Computed values

Within PET-OMat-S (machine-learned potential), AgCu4PdSn2 [Pmm2, orthorhombic] is found to have a bulk modulus of 103 GPa.
Within rev-vdW-DF2, LaHAt2 [R3m] (on the lattice of LaFAt2) is found to have a bulk modulus of 17 GPa.
Within PET-OMat-S (machine-learned potential), Ti2CrRh [P4/mmm, tetragonal] is found to have a bulk modulus of 165 GPa.
MgZrCuRh [P-42m, tetragonal] was studied in MACE-MPA-0 (machine-learned potential), where its bulk modulus equals 101 GPa.
Within DFT-PBEsol, Li4NiN2 [Immm, orthorhombic] (remark: not the ground state) is found to have a bulk modulus of 50 GPa.
Cd3ZnSTeSe2 [Amm2, orthorhombic] was studied in Stillinger-Weber (force field), where its bulk modulus equals 58 GPa.
Within SevenNet-l3i5 (machine-learned potential), HfZr4C4N [I4/mmm, tetragonal] is found to have a bulk modulus of 232 GPa.
In5AlP4Sb2 [P3m1, trigonal] (at the lattice parameters of In5AlAs4Sb2) was studied in DFT-r2SCAN, where its bulk modulus equals 43 GPa.
CaSrZn2Sn2 [P-3m1, trigonal] was studied in PET-OMat-S (machine-learned potential), where its bulk modulus equals 39 GPa.
AsSeCl [P21/m] was studied in DFT (LDA), where its bulk modulus equals 31 GPa.
Within MACE-MPA-0 (machine-learned potential), CoNi3SiGe [P3m1] is found to have a bulk modulus of 188 GPa.
Within DFT-PBEsol, Nb2TaSiGe5 [C2, monoclinic] is found to have a bulk modulus of 166 GPa.
Within Stillinger-Weber (force field), Zn3Hg4STe6 [R3m] is found to have a bulk modulus of 48 GPa.
Within DFT-PBEsol, TiRh3B [Pm-3m, cubic] is found to have a bulk modulus of 242 GPa.
Within SOGGA, CdZrO3 [Pnma, orthorhombic] is found to have a bulk modulus of 181 GPa.
TiNiPb [F-43m, cubic] (at the lattice parameters of TiPtPb) was studied in DFT-r2SCAN, where its bulk modulus equals 59 GPa.